Simulation summary

According to r²SCAN, Ir₃Te₂Se₄ (C2/m) has a number of electrons in occupied 5d states per Ir atom of 7.8, an EF-referenced center of mass of the occupied Ir 5d partial DOS of -3.22 eV, a number of electrons in occupied 5s states per Te atom of 1.8, an EF-referenced center of mass of the occupied Te 5s partial DOS of -12.68 eV, a number of electrons in occupied 5p states per Te atom of 3.9 and an EF-referenced center of mass of the occupied Te 5p partial DOS of -4.68 eV.